Calculated properties

crystal & case & method & remark & d_min(Ni–Si) [Å] & distance from Ni to its farthest bonded Si neighbor [Å] & nickel–aluminum bond distance to the adsorbate [Å] \\
\hline
pristine NiSi(010) in the Pnma setting with b as the smallest lattice parameter & surface Ni atom (bonded to 5 Si, and to Al of the adsorbate; 0.2 Å below the adsorbate-free surface's top heavy atom) beside intact adsorbed AlMe2(OiPr), coverage 0.44 per nm² & r2SCAN+rVV10 & the thin slab distorts; the surface is metastable, as it has a lower form; at best metastable, as a reacted form is lower & 2.26 & 2.65 & 2.40 \\